First-principles data

HfTiInAl (P4mm) was studied in DFT-r2SCAN, where its net moment equals 0.10 μB per atom.
K2CaMgAs2 (P-4m2) was studied in r2SCAN+rVV10, where its mean Bader charge (K) equals 0.75 e, its mean Bader charge (Ca) equals 1.34 e, its mean Bader charge (Mg) equals 1.51 e and its mean Bader charge (As) equals -2.18 e.
ScSnF7 (P21/c) was studied in DFT-r2SCAN, where its electrons per atom (filled shells, Sc 3d) equals 0.9, its band centre from the valence band top (filled shells, Sc 3d) equals -2.46 eV, its electrons per atom (filled shells, Sn 5s) equals 0.5, its band centre from the valence band top (filled shells, Sn 5s) equals -5.72 eV, its electrons per atom (filled shells, Sn 5p) equals 0.6 and its band centre from the valence band top (filled shells, Sn 5p) equals -3.26 eV.
Within DFT-r2SCAN, PaFe2B6 (Immm) is found to have an interband ε2 (0.5 eV) of 47, an interband ε2 (0.75 eV) of 33, an interband ε2 (1 eV) of 33, an interband ε2 (1.25 eV) of 32, an interband ε2 (1.5 eV) of 27 and an interband ε2 (2 eV) of 26.
Cs2PtBr3Cl (Amm2) was studied in r2SCAN+rVV10 shifted to the HSE06 gap, where its refractive index at 589 nm (along a) equals 1.68, its refractive index at 589 nm (along b) equals 1.87 and its refractive index at 589 nm (along c) equals 1.84.
MgTiZn2 (P4/mmm) was studied in DFT-r2SCAN, where its mean Bader basin volume (Mg) equals 6.2 Å³, its mean Bader basin volume (Ti) equals 12.4 Å³ and its mean Bader basin volume (Zn) equals 23.0 Å³.
Within DFT-r2SCAN, LaAu6Ga4 (P-6m2) is found to have an absorption of a small sphere in water (400 to 700 nm) of 17 μm²/μm³ and an absorption of a small sphere in water (700 to 1350 nm) of 3.7 μm²/μm³.
Within r2SCAN+rVV10, K3Ce3TiS8 (R-3m) is found to have a plasma frequency of 0.35 eV, a rms Fermi velocity of 0.54 ×10⁵ m/s, a resistivity times mean free path of 342 ×10⁻¹⁶ Ω m², a lowest plasma frequency of 0.11 eV, a highest plasma frequency of 0.42 eV and a resistivity times mean free path along best axis of 240 ×10⁻¹⁶ Ω m².